rutile-type SiO2 (110), 9.0 Å thick film
functional: PBE+D3
remark: doubtful: it includes the strain energy of another functional's geometry
surface energy σ: 1.73 J/m²
experimental value: SiO2 (phase not stated): mean surface energy = 0.287 J/m² (surface free energy in vacuo)

zinc-blende InAs (110) (space group F-43m), 4.3 Å thick film
functional: MACE-MPA-0 (machine-learned potential)
surface energy σ: 0.40 J/m²
experimental value: surface energy = 0.43 J/m² (single crystal, (110) face, indentation)

Ta2Ga3 (space group P4/m), (100) surface, 15.8 Å film
functional: r2SCAN meta-GGA
remark: doubtful: it includes the strain energy of another functional's geometry
surface energy σ: 1.92 J/m²

t-NbLaO4 (001), 14.7 Å thick film
functional: DFT-LDA
remark: doubtful: it includes the strain energy of another functional's geometry
surface energy σ: 0.91 J/m²

Ga-I (010), 3.9 Å thick film
functional: CHGNet 0.3.0 (machine-learned potential)
surface energy σ: 0.31 J/m²
experimental value: Ga (Cmce): mean surface energy = 0.77 J/m² (293 K)

CuTiSn (space group P63mc), (10-10) surface, 15.3 Å film
functional: DFT (PBE)
surface energy σ: 1.31 J/m²

ordered In0.5Al0.5P0.5Sb0.5 (11-20) (space group R3m), 6.4 Å thick film
functional: DFT (PBE)
remark: doubtful: it includes the strain energy of another functional's geometry
surface energy σ: 0.57 J/m²

CuAu3 (110) (space group P4/mmm), 8.1 Å thick film
functional: EAM (force field)
surface energy σ: 1.33 J/m²

NiLaSi (110) (space group I41md), 7.3 Å thick film
functional: r2SCAN meta-GGA
surface energy σ: 1.20 J/m²

Mo2CoS4 (space group C2/m), (001) surface, 5.4 Å film
functional: PET-OMat-S (machine-learned potential)
surface energy σ: 1.52 J/m²

ordered Mg0.25Cd0.5Hg0.25Se (010) (space group Cm), 6.4 Å thick film
functional: DFT (PBEsol)
surface energy σ: 0.36 J/m²

CsSrBr3 (space group Pnma), (100) surface, 4.2 Å film
functional: PET-OMAD-S (machine-learned potential)
surface energy σ: 0.22 J/m²